[ωB97M-V//PBE0-D3(BJ) in PySCF] gas-phase reaction CH3CH2CH2N(CH3)CH3 → HN(CH3)2 + CH3CHCH2 (remark: not checked against measurements): enthalpy of reaction at 298 K = 76.8 kJ mol⁻¹
[PBEsol] Hf-substituted perovskite SrTiO3 (1 Hf on Ti sites per 4 formula units), (001) film at +3% biaxial strain, space group P2, pseudocubic axes a ≤ b (remark: not checked against measurements; for one orientation of the dopants; its symmetry isn't settled): lattice parameter along the a axis = 4.060 Å, b = 4.060 Å, c-axis length = 3.851 Å, volume per formula unit = 63.47 Å^3, average cation–anion–cation bond angle between linked octahedra = 164.2 deg, largest cell-angle deviation Δθ_max from 90° = 0.1 deg
[ωB97M-V/SMD//B3LYP-D4] aqueous reaction CH3C(O)OOH + H16OSi10 (SMILES O[Si]12[SiH2][SiH]3[SiH2][SiH]([SiH2][SiH]([SiH2]3)[SiH2]1)[SiH2]2) → CH3COOH + H16O2Si10 (SMILES O[Si]12O[SiH2][SiH]3[SiH2][SiH]([SiH2][SiH]([SiH2]3)[SiH2]1)[SiH2]2), undissociated molecules at 1 mol/L in pure water, no explicit solvent (remark: checked against only a few measurements): ΔrG(25 °C) = -502.6 kJ mol⁻¹, electronic reaction energy = -508.4 kJ mol⁻¹
[PBE0-D3(BJ)/SMD//B3LYP-D4] H3PO4-mediated aqueous Si–O bond hydrolysis in the Si(NH2)(OH)2-OSiH3 cluster model of SiO_xN_y, 3 further explicit waters, etchant at 1 mol/L, associative path (remark: this method missed its lab check; the change with temperature is unreliable; probably overstates the barrier, as another protonated group would leave first): log10(k_Eyring/s⁻¹) per bond at 80 °C with 1 mol/L etchant = 4.1, log10(k_Eyring/s⁻¹) per bond at 160 °C with 1 mol/L etchant = 4.9
[rev-vdW-DF2] S-substitutional Se in freestanding ML 1T-ZrS2 (remark: such values missed their lab check): transition level (+2/0) above Ev = -0.42 eV, transition level (+2/0) below Ec = 1.56 eV, absolute (+2/0) transition level (vacuum level = 0) = -7.01 eV
[r2SCAN+rVV10] hydroxylated α-Al2O3(0001) (15.3 bridging OH per nm²) with adsorbed Ni(PF3)4, coverage 0.73 per nm², intact: minimum H-bond length, surface O-H···F (H···acceptor distance) = 2.14 Å, largest change in P–F bond distance upon adsorption = 0.010 Å
[PBEsol] Q³ α-cristobalite SiO2(101) surface (4.9 SiOH nm⁻²), band of the twist of SiH2 bonded to two O (one mode per cell) at the reacting site after the step O-SiH2I* + H2O → O-SiH2(OH)* + HI (earlier: SiH2I2 binds at O-H and loses I as HI), 1.6 nm² cell (remark: such values missed their lab check in r2SCAN+rVV10; the product may have lower forms): harmonic wavenumber = 744 cm⁻¹
[CCSD(T)//ωB97X-D3(BJ)] dissociation of gaseous CH2=CF into C2HF and H, parent molecule: 1-fluorovinyl radical (remark: not checked against measurements): BDE at 0 K = 2.15 eV
[ωB97X-D3(BJ)] the gas-phase reaction Ru(tmm)(CO)2 + SiH3NHSiH3 → RuH(N(SiH3)2)(tmm)(CO)2, second reactant: a molecular model of an imide bridge; surface modeled: silicon nitride; tmm: trimethylenemethane: ΔS‡ (298 K, 1 bar, singlet path, vs. separated reactants) = -197.7 J/(mol K), zero-point energy correction to the activation enthalpy from separated reactants (singlet pathway) = -4.7 kJ mol⁻¹
[PBE0-D3(BJ)//ωB97X-D3(BJ)] addition reaction MoOF4 + H2 → MoH(OH)F4 in the gas phase (remark: not checked against measurements): 298 K activation enthalpy for the singlet channel measured from the separated-reactant asymptote = 213.6 kJ mol⁻¹
[r2SCAN+rVV10] unpassivated a-HfO2 slab without adsorbates, inhibitor layer of aniline (bound by aniline → C6H6N* + H*), 1.19 nm² cell (remark: this method missed its lab check on layers' densities and losses; one patch of a glass that a learned potential made): reaction energy per newly adsorbed molecule as the surface density rises from 0 to 0.8 molecules/nm² = -2.03 eV, reaction energy per newly adsorbed molecule as the surface density rises from 0.8 to 1.7 molecules/nm² = -2.08 eV, reaction energy per newly adsorbed molecule as the surface density rises from 1.7 to 2.5 molecules/nm² = -0.92 eV
[rev-vdW-DF2] (dimethylamino)silane on clean Pd(111), coverage 0.95 per nm², reacted: split into SiC2H7N (on Pd) and 2 × H (on Pd), 2 Si-H bonds opened: d_min(Si_ads-Pd_surf) = 2.28 Å
[TASK] V_O near the a-SiO2/a-InGaZnO4 interface, model 2, 2.3 Å into the amorphous InGaZnO4 from interface 1, at a site bonded to 1 Ga + 1 In + 1 Zn (remark: one site in one model; one charge is only metastable; the defect moves or rebonds away from this site; not converged with the cell's size; an unsure charge correction; a lower structure may be missing; the same calculation in HSE06 missed its lab check): ε(+2/+1) − E_VBM, a-InGaZnO4 = 3.94 eV
[rev-vdW-DF2] Al/Ir-terminated IrAl(110) with adsorbed CH2CCCHCHC: total net Bader charge summed over the adsorbate atoms = -1.56 e, work function change upon adsorption at one adsorbate per 1.02 nm² = -0.62 eV, maximum harmonic vibrational wavenumber of the adsorbate = 3070 cm⁻¹
[ωB97M(2)//PBE0-D3(BJ)] gas-phase reaction AlCl3(NMe3) → AlCl3 + NMe3 (remark: this method missed its lab check): ΔH_diss(298 K) of the bond = 185.7 kJ mol⁻¹
[ωB97M-V//ωB97X-D3(BJ)] gas-phase dissociative electron attachment e⁻ + RuCpMe(CO) → RuCpMe⁻ + CO (remark: not checked against measurements; far from the other functionals; a ground state's spin is unsure): thermodynamic threshold energy at 0 K = 1.37 eV